Calculated properties

## reaction AlF₃(g) + SiHCl₃(g) → Al(SiCl₃)F₂(g) + HF(g)
PBE0-D3(BJ)//ωB97X-D3(BJ) results
remark: not checked against measurements; the saddle lies below the separated products
enthalpy barrier at 298 K with respect to the free reactants on the singlet potential energy surface: 147.0 kJ/mol

## SiO₂/Si(110), interstitial H (charge +1; 1.2 Å into the amorphous SiO2 from the interface; nearest its centre are H at 0.0 Å, O at 1.0 Å and Si at 2.3 Å) in a stack
PBEsol on HSE06 geometries results
remark: atoms' shifts narrowly missed their lab check; one small model of the interface
initial-state O 1s BE with the defect minus that without it, for one atom 2.7 Å from the defect center: 0.98 eV
initial-state Si 2p BE with the defect minus that without it, for one atom 3.1 Å from the defect center: 0.49 eV
average initial-state O 1s BE shift due to the defect for 2 atoms 3.2 Å from its center: 0.40 eV
initial-state O 1s BE with the defect minus that without it, for one atom 3.3 Å from the defect center: 0.87 eV
initial-state Si 2p BE with the defect minus that without it, for one atom 3.3 Å from the defect center: 0.67 eV
average initial-state Si 2p BE shift due to the defect for 2 atoms 3.4 Å from its center: 0.42 eV

## gas-phase dissociative ionization e⁻ + TiCpMe2 → TiCpMe + CH3⁺ + 2 e⁻
B2GP-PLYP-D3(BJ)//ωB97X-D3(BJ) results
remark: not checked against measurements
E_th (thermochemical, 0 K): 12.25 eV

## fluorinated monoclinic ZrO2(-111), with 18.0 F per nm², ligand transfer F* + TiCl4 → Cl* + TiFCl3, which hands Cl to a top Zr atom (originally bonded to 5 F and 3 O), 1.33 nm² cell
RPBE//r2SCAN+rVV10 results
remark: not checked against measurements; the starting site has a lower form; the surface is metastable, as it has a lower form
E_ads before reaction (negative = bound): 1.52 eV
energy of the adsorbed product state with respect to the separated reactants: 1.31 eV
E_rxn for the most stable form of the surface found, isolated reactants to isolated products: 0.30 eV